| compound | symmetry | case | theory | remark | result |
|---|---|---|---|---|---|
| orthorhombic O3PbZr | - | Al atom occupying a Pb lattice site (Al_Pb), site 4h, CN = 8 (O), ⟨d⟩ = 2.73 Å, elemental chemical-potential references | hybrid DFT (HSE06) | not checked against measurements | formation energy E_f of the defect with charge -1 for a Fermi level at the top of the valence band 2.00 eV |
| reaction Ru(cymene)(tmm)* → Ru(tmm)* + cymene* on Ru(0001) precovered with 7.5 NH per nm² | - | 1.59 nm² cell, cymene: p-cymene, tmm: trimethylenemethane | harmonic transition-state theory on r2SCAN+rVV10//rev-vdW-DF2 | the same calculation in rev-vdW-DF2 missed its lab check on clean surfaces' barriers; the layer has a lower arrangement that the search missed; the path may rise further; only an estimate, as no saddle converged; may be too fast, as any rise to the separated fragments isn't counted | log10 of the rate constant of the forward reaction in s⁻¹ at 200 °C 4.7; log10 of the rate constant of the forward reaction in s⁻¹ at 300 °C 6.0; log10 of the rate constant of the forward reaction in s⁻¹ at 400 °C 7.0; log10 of the probability of reaction per impinging gas molecule at 300 °C, provided the layer does not block it -2.3 |
| fluorinated monoclinic HfO2(001), with 7.6 bridging F per nm² | - | F atom (bonded to Hf of the surface) of reacted MoF6 (split into F5Mo (on Hf and O) and F (on Hf)), coverage 0.95 per nm² | PBEsol ΔSCF on r2SCAN+rVV10 geometries | its lab check passed, but had no case like this; one of several forms of this termination; the surface is metastable, as it has a lower form; other products may be lower | BE(F 1s) relative to E_vac of the surface prior to adsorption (single-line experimental calibration) 689.91 eV |
| ordered Hf0.5Zr0.5O2 | Pc | W–vacancy complex (W_Hf–V_O), polar orthorhombic phase, Hf and Zr in alternate (001) planes, charge +3, spin 1/2, on the O site with 2 Hf and 2 Zr at a mean 2.19 Å, about C1 symmetry, nucleus: O with 1 W at 1.81 Å, 1 Hf at 2.38 Å and 1 Zr at 2.40 Å, 1.81 Å from the atom with the most spin | r2SCAN on HSE06 geometries | - | ∫(ρ↑ − ρ↓) dV over the atom's Voronoi cell -0.008 electrons |
| substitutional Mo (Si site) at the (011) twin boundary of NiSi in the MnP structure | - | number of solute atoms per unit GB area = 1.51 nm⁻² | LAK + Landauer transport | the same calculation in r2SCAN missed its lab check on pure metals' clean boundaries; the solute hardly binds there; the solute's site lies off the boundary plane; the solute changed the boundary's structure; may not be converged | solute-induced increase in specific grain boundary resistance 0.080 fΩ m²; resistance-area product 1.96 fΩ m²; ⟨R⟩, average electron reflection probability 52.3 %; Landauer conductance per unit area 0.2668 ×10¹⁵ S/m² |
| N on O's site in a stack of amorphous Al2O3 between Ru(0001) electrodes | - | 3-fold Al-coordinated site in a-Al2O3, 5.6 Å from the electrode's outermost plane at interface 1, 10.5×10¹³ cm⁻² | DFT (r2SCAN) | one site in one model; includes a wider rearrangement of the stack; not checked against measurements | formation energy at the Fermi energy of the electrode, using N2 and O2 molecules as chemical potential references 4.87 eV |
| α-SiO2 (cristobalite) (101) functionalized with 4.9 OCH3 groups per nm² | - | etch step (*O)3Si(OCH3) + HF(g) + NH3(g) → (*O)2SiF(OCH3) + *OH + NH3(g) (HF breaking the Si-O back bond, with NH3 as the proton's relay), A_cell = 1.63 nm² | rev-vdW-DF2//r2SCAN+rVV10 | not checked against measurements; a better way to the gas may need less | energy required to desorb the volatile reaction product 0.56 eV |
| S-substituted bixbyite Y2O3(111) (1.5 O per nm² replaced by S, starting from the bare surface) | - | reaction O(surface) + 1/2 S2(g) → S(surface) + 1/2 O2(g), 1.94 nm² slab cell | r2SCAN+rVV10 | not checked against measurements | avg. reaction energy, zero to current coverage 1.42 eV |
| reaction Ni(iPr-amd)2* → Ni(CH3CH(CH2)NC(CH3)NCH(CH3)CH3)(iPr-amd)* + H* on Al/Ni-terminated NiAl(110) precovered with 4.9 C2H5 per nm² | - | 1.64 nm² cell, iPr-amd: N,N'-diisopropylacetamidinate | r2SCAN+rVV10//rev-vdW-DF2 | the same calculation in rev-vdW-DF2 missed its lab check on clean surfaces' barriers; the barrier may be too high, as the path starts above the reactants' lowest state; the clean surface was searched harder than the layer; it binds differently on the clean surface | transition-state energy relative to that on the clean surface, both referenced to the gas phase 2.59 eV |
| CuI | F-43m | under [111] uniaxial tensile stress | HSE06 on r2SCAN geometries | the same calculation in r2SCAN missed its lab check; the functionals may not fail in the same way | theoretical tensile strength (estimated at the strain of the r2SCAN stress peak) 5.53 GPa |
| pristine palladium (111) substrate | - | surface Pd atom (bonded to 9 Pd, and to Si and Cl of the adsorbate; 0.2 Å above the adsorbate-free surface's top heavy atom) beside reacted Si2Cl6 (split into Cl3Si (on Pd), 2 × Cl (on Pd) and ClSi (on Pd)), adsorbed at a surface density of 0.95 × 10¹⁴ per cm² | r2SCAN+rVV10 | other products may be lower | shortest Pd–Pd bond length 2.79 Å; max. Pd-Pd bond distance 2.88 Å; Pd(surface)-Si(adsorbate) bond distance 2.27 Å; Pd(surface)-Cl(adsorbate) bond distance 2.53 Å |
| amorphous InGaZnO4 (cooled at 3 K/ps) | - | In atom (with a share of the trapped electrons; neighbours O at 2.27, 2.31 and 2.37 Å; nearest metal Zn at 3.00 Å; 2.82 Å from the defect) at interstitial H (charge -1; as a hydroxyl; nearest metals Ga at 2.3 Å, Zn at 2.4 Å, Zn at 2.5 Å, Zn at 2.6 Å and In at 2.6 Å) | HSE06 ΔSCF on r2SCAN geometries | not checked against measurements; a learned potential made the glass; it may ionize in a larger cell; metals trap two of the electrons, and in HSE06 such forms are almost never as stable as charge +1; without the cell's charged background, about 0.2 eV higher per unit of positive charge | In 3d chemical shift in binding energy, referenced to the average of all In sites in the defect-free film -0.97 eV |
| hydrogen-free silicon oxycarbide glass with 9 atomic percent carbon (simulated as Si42C10O64) | - | reaction Si-C + CH3OH → Si-OCH3 + H-C of one molecule with one Si-C bond, reaction at Si having 2 Si–O and 2 Si–C bonds, cleaving a representative 1.95 Å bond to C that is 4-fold coordinated by Si at 96°, 103° and 127° to the cleaved bond | transition-state theory on r2SCAN+rVV10 | not checked against measurements; the glass is a bond-switching model; no tunnelling or back reaction | log10 of the attempt frequency in s⁻¹ at 900 °C, including the zero-point energy factor 11.1 |
| MgZn7Se8 | F-43m | Li on Zn's site, an ordered alloy, on the 4b site with 4 Se neighbours at a mean 2.47 Å | DFT (r2SCAN) | - | Bader charge of the Li atom in charge state -1 0.87 e |
| reaction Ir(MeCp)(chd)* → Ir(MeCp)* + chd* on Ir(111) precovered with 1.2 (MeCp) per nm² | - | 1.61 nm² cell, chd: 1,3-cyclohexadiene | r2SCAN+rVV10//rev-vdW-DF2 | the same calculation in rev-vdW-DF2 missed its lab check on clean surfaces' barriers; the path may rise further; only an estimate, as no saddle converged | reaction barrier measured from the adsorbed reactant 0.90 eV |
| IrO2 | P42/mnm | interstitial C, another low site, C takes a site of O and pushes that atom out, C next to 1 O, host O displaced off the lattice sites, 0.46 Å from the nearest ideal O site | DFT (r2SCAN) | not checked against measurements | ΔE vs. r2SCAN ground-state site (C coordinated by 1 O, off-site host O), excl. ZPE 0.11 eV |
| the reaction RuF2* → RuF* + F* on Al/Ru-terminated RuAl(110) | - | - | harmonic transition-state theory on r2SCAN+rVV10//rev-vdW-DF2 | the same calculation in rev-vdW-DF2 missed its lab check on barriers; the slab's lower magnetic state isn't used | log10 of the rate constant of the forward reaction in s⁻¹ at 200 °C 6.7; log10 of the rate constant of the forward reaction in s⁻¹ at 300 °C 7.9; log10 of the rate constant of the forward reaction in s⁻¹ at 400 °C 8.8; log10 of the reverse rate constant in s⁻¹ at 300 °C, per site at unit coverages 6.3 |
| CdTe (F-43m) with Cu on 3.12% of the Cd sites (4.5×10²⁰ cm⁻³) | - | periodic array of neutral dopants, at the undoped r2SCAN+rVV10 lattice, no spin-orbit coupling | LAK on r2SCAN geometries | not checked against measurements | doping-induced energy shift of the lowest VBM sublevel, minority spin -0.382 eV; spectral weight of the lowest minority-spin level formed by the splitting of the top of the valence band 15 %; doping-induced shift of the second-lowest level of the split valence band edge (minority spin) 0.143 eV; 2nd-lowest Ev sublevel spectral weight (minority spin) 83 % |
| wurtzite GaN | - | Ca–Mn complex (Ca_Ga–Mn_Ga), charge +1, spin 1, about Cs symmetry, nucleus: Ga with 4 N at 1.92 to 2.03 Å, 3.2 Å from the atom with the most spin, mean of 2 alike | DD-PBE0 on HSE06 geometries | - | nuclear quadrupole coupling constant (NQCC) of gallium-69 25.7 MHz; ∫(ρ↑ − ρ↓) dV over the atom's Voronoi cell 0.008 electrons |
| MoF6 adsorbed on bare hexagonal La2O3(0001) | - | coverage 0.83 per nm², reacted: split into MoOF5 (with O from the surface, on La) and F (on La), 1 Mo-F bond opened | r2SCAN+rVV10 | not checked against measurements; other products may be lower | energy change on reactive adsorption of the gas-phase molecule (negative if exothermic) -4.04 eV |
| NTa | P-6m2 | Pd atom occupying a N lattice site (Pd_N) | RPBE on r2SCAN geometries | not checked against measurements | defect formation energy of dissolved Pd, chemical potentials set by bulk Pd and N2 9.14 eV |
| Al- and Cl-doped o-ZrO2 (Pca2₁), Al on 6.25% of cation sites and Cl on 3.12% of anion sites | - | cell and ions relaxed to zero stress, single Zr30Al2O62Cl2 SQS cell | r2SCAN+rVV10 | not checked against measurements | lattice parameter a 5.326 Å; unit-cell edge b 5.066 Å; unit-cell dimension along the c axis 5.098 Å |
| NH3 adsorbed on the Rh(211) surface precovered with 2.8 × 10^14 CH2CHCH2/cm² | - | slab cell with a surface area of 1.07 nm² | r2SCAN+rVV10//rev-vdW-DF2 | the same calculation in rev-vdW-DF2 missed its lab check on clean surfaces; the slab's lower magnetic state isn't used | energy of adsorption (negative = exothermic) -1.03 eV; adsorption energy penalty vs. the clean surface (positive = weaker binding) 0.30 eV |
| hydroxyl-covered α-Al2O3(0001) surface bearing 15.3 bridging OH groups nm⁻² | - | reaction O-H* + Sb(OEt)3 → O-Sb(OEt)2* + EtOH (first ligand exchange), in-plane supercell area 1.37 nm² | HSE06-D3(BJ)//r2SCAN+rVV10 | not checked against measurements | adsorption energy of the reactant before it reacts (negative values mean binding) -1.43 eV; reaction energy from separated reactants to separated products -0.82 eV; reaction energy for the lowest-energy site found, between separated reactants and separated products -1.22 eV; reaction energy ΔE, separated reactants → adsorbed products (before desorption) -0.73 eV; energy cost of desorbing the gaseous product from the surface -0.09 eV |
| amorphous multicomponent oxide with In, Ga and Zn cations in a mole ratio of 3:2:1 | - | Ga atom (bonded to 5 O; 2.66 Å from the defect) at an O vacancy holding two H (charge +2; as one H on metal and a hydroxyl; the missing O was bonded to 2 In and 2 Ga; nearest metals Ga at 1.7 Å, In at 2.3 Å, In at 2.4 Å, Ga at 2.6 Å and In at 3.5 Å) | LAK on r2SCAN geometries | such values missed their lab check; a learned potential made the glass | NQCC C_Q for Ga-71 -18.5 MHz |
| gaseous InF3(CO) | - | name: carbonyltrifluoroindium | binary-encounter-Bethe (BEB) theory on G0W0 levels//ωB97X-D3(BJ) | not checked against measurements | Maxwellian electron-impact ionization rate coefficient at Te = 2 eV 3.9e-17 m³/s; Maxwellian electron-impact ionization rate coefficient at Te = 3 eV 5.8e-16 m³/s; Maxwellian electron-impact ionization rate coefficient at Te = 5 eV 6e-15 m³/s; Maxwellian electron-impact ionization rate coefficient at Te = 10 eV 4.4e-14 m³/s |
| cubic O3SrTi | Pm-3m | Pd in an interstitial position (Pd_i) | hybrid DFT (HSE06) | a lower state may be missing; less sure for a partly filled d or f shell; the host's gap is unsure; this method missed its lab check | (+/2+) charge transition level above the VBM 2.76 eV; (+/2+) charge transition level below the CBM 0.57 eV; (0/+) charge transition level above the VBM 3.14 eV; (0/+) charge transition level below the CBM 0.20 eV |
| Al(CH2CHCH2)(CH3)2 adsorbed on the Al-terminated Ni2Al3(10-11) surface | - | - | r2SCAN+rVV10//rev-vdW-DF2 | the same calculation in rev-vdW-DF2 missed its lab check | energy of adsorption (negative = exothermic) -2.38 eV; formation energy relative to Al(s), CH4(g) and H2(g) 2.66 eV |
| intermediate (INT) along the aqueous-phase pathway for Ge–Si bond breaking by F⁻ in the GeH2(SiH3)-SiH3 cluster model of SiGe | - | 4 further explicit waters, etchant at 1 mol/L, direct path with no adduct; at this point: with the bond broken and a new group on the center | B3LYP-D4/C-PCM | - | Ge–Si distance to the leaving group 4.471 Å |
| P-3m1 HfS2 doped with 6.2×10^20 cm^-3 V on Hf sites (4.17% substitution) | - | neutral dopants periodically arranged in the layered bulk, cell fixed to the undoped r2SCAN+rVV10 one, spin-orbit interaction omitted | LAK on r2SCAN+rVV10 geometries | not checked against measurements | doping-induced shift of the lowest majority-spin CBM sublevel 0.051 eV; spectral weight of the lowest CBM-derived majority-spin level 73 %; shift of the second-lowest majority-spin component of the split CBM relative to the undoped CBM 0.219 eV; spectral weight of the second-lowest level into which the conduction band edge splits, majority spin 9 % |
| amorphous multicomponent oxide with In, Ga and Zn cations in a mole ratio of 2:1:3 | - | O atom (bonded to 2 In, 1 Ga and 1 Zn; 3.12 Å from the defect) at interstitial H (charge -1; as a hydroxyl; nearest metals Zn at 2.3 Å, Zn at 2.4 Å, Zn at 2.5 Å, Zn at 2.6 Å and In at 2.8 Å) | HSE06 on r2SCAN geometries | such values missed their lab check; a learned potential made the glass; metals trap two of the electrons, and in HSE06 such forms are almost never as stable as charge +1; includes a lasting rearrangement of the glass | ¹⁷O QCC (C_Q) 2.74 MHz |
| 4H-SiC | P63mc | Cl on C's site next to Ti on Si's site, 4H polytype, charge -1, spin 1, on the quasi-cubic site of C and the quasi-cubic site of Si, about Cs symmetry, nucleus: Ti with 4 C at 2.05 to 2.47 Å and 1 Cl at 2.37 Å, part of the defect and with the most spin | PBEsol on HSE06 geometries | - | ∫(ρ↑ − ρ↓) dV over the atom's Voronoi cell 1.028 electrons |